{"compound": "reduced-density amorphous InGaZnO4 (ρ = 5.53 g cm⁻³)", "system": "O atom (neighbours Ga at 1.82 Å (which has 4 O), Zn at 1.86 Å (4 O), Zn at 1.99 Å (3 O); 2.78 Å from the defect) at interstitial H (charge -1; as H on metal; nearest metals Zn at 1.7 Å, Zn at 1.7 Å, Ga at 3.3 Å, Zn at 3.5 Å and In at 3.7 Å)", "method": "HSE06 ΔSCF on r2SCAN geometries", "remark": "not checked against measurements; a learned potential made the glass; usually not the lowest form at this charge; without the cell's charged background, about 0.2 eV higher per unit of positive charge", "core-electron binding energy shift ΔCEBE of O 1s from the O mean in the defect-free film [eV]": -0.21}
{"compound": "fluorinated wurtzite ZnO(0001), with 5.6 bridging F per nm²", "system": "surface O atom (bonded to 4 Zn; 2.0 Å below the surface's top heavy atom; one of 6 alike)", "method": "r2SCAN ΔSCF on r2SCAN+rVV10 geometries", "remark": "its lab check passed, but had no case like this; the slab has an unscreened polarization field; the slab's own field lowers the top's lines by roughly 0.2 eV against the substrate's", "XPS chemical shift of O 1s from the substrate component [eV]": -0.17, "initial-state part of BE(O 1s) − BE(substrate O 1s) [eV]": -0.42}
{"compound": "SiO2 on Si(001) (model 3)", "system": "O atom (bonded to 2 Si at 1.60 Å with an angle of 163°; 5.5 Å from the defect's centre; 3.6 Å into the amorphous SiO2 from the interface) at interstitial H (charge +1; 4.8 Å into the amorphous SiO2 from the interface) in a stack", "method": "PBEsol ΔSCF on HSE06 geometries", "remark": "atoms' shifts narrowly missed their lab check; one small model of the interface", "O 1s core-electron binding energy shift (ΔCEBE), zeroed at the interior average of the amorphous SiO2 film without the defect [eV]": 0.47, "initial-state term of the O 1s XPS chemical shift, measured from the mean peak position within the amorphous SiO2 layer of the model without the defect [eV]": 0.50, "final-state contribution to the O 1s core-level shift relative to the mean line inside defect-free amorphous SiO2 [eV]": -0.03}
{"compound": "amorphous SiO2 with an amorphous HfO2 overlayer", "system": "O atom (bonded to 3 Hf at 2.04 to 2.09 Å; 2.2 Å from the defect's centre; 5.2 Å into the amorphous HfO2 from the interface) at an O vacancy (charge +1; spin moment 1 μB; 5.5 Å into the amorphous HfO2 from the interface) in a stack", "method": "PBEsol ΔSCF on HSE06 geometries", "remark": "atoms' shifts narrowly missed their lab check; one small model of the interface; the mean of any spin-split line", "change in the same atom's O 1s binding energy on introducing the defect [eV]": 0.30}